DFT results

reaction Ti(NH2)CpCl* → TiCpCl* + NH2* on N/Ti-terminated TiN(100); harmonic transition-state theory on RPBE//rev-vdW-DF2; log10 of the forward rate constant in s⁻¹ at 200 °C 0.0; log10 of the forward rate constant in s⁻¹ at 300 °C 2.3; log10 of the forward rate constant in s⁻¹ at 400 °C 3.8; common logarithm of the rate constant of the back reaction in s⁻¹ per site, at 300 °C and unit coverages 9.5
reaction Ru(EtCp)(dmpd)* → Ru(dmpd)* + (EtCp)* on Ru(0001) precovered with 0.6 (EtCp) per nm², 1.59 nm² cell, dmpd: 2,4-dimethylpentadienyl; harmonic transition-state theory on optB88-vdW//rev-vdW-DF2 (remark: the same calculation in rev-vdW-DF2 missed its lab check on clean surfaces' barriers; DFT didn't follow the whole path; the saddle is mainly another motion than the bond's breaking; may be too fast, as any rise to the separated fragments isn't counted); log10 of the forward rate constant in s⁻¹ at 200 °C 2.0; log10 of the forward rate constant in s⁻¹ at 300 °C 3.9; log10 of the forward rate constant in s⁻¹ at 400 °C 5.3
the reaction CH3OH* + F* → CH3O* + HF* on W(110); harmonic transition-state theory on optB88-vdW//rev-vdW-DF2 (remark: the same calculation in rev-vdW-DF2 missed its lab check on barriers; a lower minimum lies just before the saddle); log10 of the forward rate constant in s⁻¹ at 200 °C, per site at unit coverages 8.7; log10 of the forward rate constant in s⁻¹ at 300 °C, per site at unit coverages 9.4; log10 of the forward rate constant in s⁻¹ at 400 °C, per site at unit coverages 10.0
dissociation of adsorbed SiBrI into adsorbed SiI and Br on Si/Ti-terminated C54 TiSi$_2$(131) (a < b < c setting); harmonic transition-state theory on optB88-vdW//rev-vdW-DF2 (remark: the same calculation in rev-vdW-DF2 missed its lab check on barriers; a bond is so stretched that an adsorbate may be little more than its pieces; the barrier may be far too high, as the path may not begin at the reactant's lowest pose; the saddle is mainly another motion than the bond's breaking); log10 of the forward rate constant in s⁻¹ at 200 °C 4.0; log10 of the forward rate constant in s⁻¹ at 300 °C 5.5; log10 of the forward rate constant in s⁻¹ at 400 °C 6.6
reaction Mo(CH3C(CH2)(CH3)N)((CH3)3CN)(N(CH3)2)2* → Mo((CH3)3CN)(N(CH3)2)2* + CH3C(CH2)(CH3)N* on Si-terminated Mo3Si(110); harmonic transition-state theory on optB88-vdW//rev-vdW-DF2 (remark: the same calculation in rev-vdW-DF2 missed its lab check on barriers); log10 of the forward rate constant in s⁻¹ at 200 °C -0.5; log10 of the forward rate constant in s⁻¹ at 300 °C 2.0; log10 of the forward rate constant in s⁻¹ at 400 °C 3.7; common logarithm of the rate constant of the back reaction in s⁻¹ per site, at 300 °C and unit coverages -1.5
the reaction CH3NC(CH3)(O)NCH3* → Me-amd* + O* on Cu(111), Me-amd: N,N'-dimethylacetamidinate; harmonic transition-state theory on optB88-vdW//rev-vdW-DF2 (remark: the same calculation in rev-vdW-DF2 missed its lab check on barriers); log10 of the forward rate constant in s⁻¹ at 200 °C 11.4; log10 of the forward rate constant in s⁻¹ at 300 °C 11.7; log10 of the forward rate constant in s⁻¹ at 400 °C 11.9; common logarithm of the rate constant of the back reaction in s⁻¹ per site, at 300 °C and unit coverages -0.6
MoO$_2$I$_2$_ads → MoOI$_2$_ads + O_ads on silicon-terminated tetragonal MoSi$_2$(112); harmonic transition-state theory on optB88-vdW//rev-vdW-DF2 (remark: the same calculation in rev-vdW-DF2 missed its lab check on barriers; the surface itself rearranges); log10 of the forward rate constant in s⁻¹ at 200 °C 11.2; log10 of the forward rate constant in s⁻¹ at 300 °C 11.5; log10 of the forward rate constant in s⁻¹ at 400 °C 11.6; common logarithm of the rate constant of the back reaction in s⁻¹ per site, at 300 °C and unit coverages 5.9; log10 γ at 300 °C, γ = reaction probability per gas-surface collision 0.0
N(CH$_3$)$_2$* dissociation to CH$_3$NCH$_2$* + H* at the (321) surface of molybdenum; harmonic transition-state theory on r2SCAN+rVV10//rev-vdW-DF2 (remark: the same calculation in rev-vdW-DF2 missed its lab check on barriers); log10 of the forward rate constant in s⁻¹ at 200 °C 9.0; log10 of the forward rate constant in s⁻¹ at 300 °C 9.6; log10 of the forward rate constant in s⁻¹ at 400 °C 10.1; common logarithm of the rate constant of the back reaction in s⁻¹ per site, at 300 °C and unit coverages 4.7
reaction HCOOH* → CHOH* + O* on Rh(211) precovered with 1.7 hfac per nm², 1.78 nm² cell, hfac: hexafluoroacetylacetonate; harmonic transition-state theory on rev-vdW-DF2 (remark: this method missed its lab check on clean surfaces' barriers; the search may have missed a lower arrangement of the layer); log10 of the forward rate constant in s⁻¹ at 200 °C 0.7; log10 of the forward rate constant in s⁻¹ at 300 °C 2.7; log10 of the forward rate constant in s⁻¹ at 400 °C 4.1; common logarithm of the rate constant of the back reaction in s⁻¹ per site, at 300 °C and unit coverages 3.3
decomposition of chemisorbed or physisorbed CH$_2$CC to surface-bound CHCC and H on Al/Ni-terminated NiAl(110); harmonic transition-state theory on rev-vdW-DF2 (remark: this method missed its lab check on barriers); log10 of the forward rate constant in s⁻¹ at 200 °C 0.9; log10 of the forward rate constant in s⁻¹ at 300 °C 3.1; log10 of the forward rate constant in s⁻¹ at 400 °C 4.6; common logarithm of the rate constant of the back reaction in s⁻¹ per site, at 300 °C and unit coverages 5.6
CH$_2$C(CH$_2$)OH* dissociation to CH$_2$C(CH)OH* + H* at the (111) surface of nickel; harmonic transition-state theory on r2SCAN+rVV10//rev-vdW-DF2 (remark: the same calculation in rev-vdW-DF2 missed its lab check on barriers); log10 of the forward rate constant in s⁻¹ at 200 °C 8.1; log10 of the forward rate constant in s⁻¹ at 300 °C 9.0; log10 of the forward rate constant in s⁻¹ at 400 °C 9.6; common logarithm of the rate constant of the back reaction in s⁻¹ per site, at 300 °C and unit coverages 7.8
reaction CCO* → CO* + C* on Ir(111) precovered with 3.9 CO per nm², A = 1.03 nm²; harmonic transition-state theory on optB88-vdW//rev-vdW-DF2 (remark: the same calculation in rev-vdW-DF2 missed its lab check on clean surfaces' barriers); log10 of the forward rate constant in s⁻¹ at 200 °C 5.6; log10 of the forward rate constant in s⁻¹ at 300 °C 6.8; log10 of the forward rate constant in s⁻¹ at 400 °C 7.7; common logarithm of the rate constant of the back reaction in s⁻¹ per site, at 300 °C and unit coverages 2.5
dissociation of adsorbed SiClN(C(CH$_3$)(NCH(CH$_3$)$_2$))(CH(CH$_3$)$_2$) into adsorbed iPr-amd and adsorbed SiCl on Co/Si-terminated CoSi(100), iPr-amd: N,N'-diisopropylacetamidinate; harmonic transition-state theory on RPBE//rev-vdW-DF2; log10 of the forward rate constant in s⁻¹ at 200 °C 10.2; log10 of the forward rate constant in s⁻¹ at 300 °C 10.6; log10 of the forward rate constant in s⁻¹ at 400 °C 10.9; common logarithm of the rate constant of the back reaction in s⁻¹ per site, at 300 °C and unit coverages 6.3
cyclo[CH$_2$CH$_2$CH$_2$CHCH](a) → cyclo[CH$_2$CH$_2$CHCHCH](a) + H(a) step on a TaSi$_2$(10-12) slab with Si termination; harmonic transition-state theory on RPBE//rev-vdW-DF2; log10 of the forward rate constant in s⁻¹ at 200 °C 5.9; log10 of the forward rate constant in s⁻¹ at 300 °C 7.2; log10 of the forward rate constant in s⁻¹ at 400 °C 8.1; common logarithm of the rate constant of the back reaction in s⁻¹ per site, at 300 °C and unit coverages 8.1; log10 γ at 300 °C, γ = reaction probability per gas-surface collision -11.0
SiHN(C(CH$_3$)(NCH(CH$_3$)$_2$))(CH(CH$_3$)$_2$)* → SiN(C(CH$_3$)(NCH(CH$_3$)$_2$))(CH(CH$_3$)$_2$)* + H* on Co(0001); harmonic transition-state theory on r2SCAN+rVV10//rev-vdW-DF2 (remark: the same calculation in rev-vdW-DF2 missed its lab check on barriers; its magnetic state may differ from rev-vdW-DF2's); log10 of the forward rate constant in s⁻¹ at 200 °C 5.9; log10 of the forward rate constant in s⁻¹ at 300 °C 7.0; log10 of the forward rate constant in s⁻¹ at 400 °C 7.8; common logarithm of the rate constant of the back reaction in s⁻¹ per site, at 300 °C and unit coverages 2.5
reaction ZrCpCl* → ZrCl* + (Cp)* on Si-terminated ZrSi2(021) (axes c < a < b); harmonic transition-state theory on RPBE//rev-vdW-DF2 (remark: DFT didn't follow the whole path); log10 of the forward rate constant in s⁻¹ at 200 °C -3.5; log10 of the forward rate constant in s⁻¹ at 300 °C -0.4; log10 of the forward rate constant in s⁻¹ at 400 °C 1.7; common logarithm of the rate constant of the back reaction in s⁻¹ per site, at 300 °C and unit coverages 7.8